DFT results

Crystal & Space group & Method & Computed bandgap [eV] \\
\hline
RbNaPbF6 & P312 & HSE06 & 5.84 \\